Within hybrid DFT (HSE06), an Al atom (bonded to 4 O at 1.74 to 1.82 Å; 4.7 Å from the defect's centre; 1.9 Å into the amorphous Al2O3 from the interface) at interstitial H (charge +1; 1.9 Å into the amorphous SiO2 from the interface) in a stack of amorphous Al2O3 on amorphous SiO2 (remark: one small model of the interface) is found to have a ground-state IAO charge of Al of 1.37 e.